oxygen-vacancy–hydrogen complex near the interface of an amorphous HfO₂ film on amorphous SiO₂, within non-crystalline HfO₂, 5.5 Å from interface no. 1 by DFT-HSE06 (remark: one site in one model; the passivant doesn't stay bonded at the defect; this method missed its lab check) => (+3/+1) charge transition level above the a-HfO₂ VBM 2.94 eV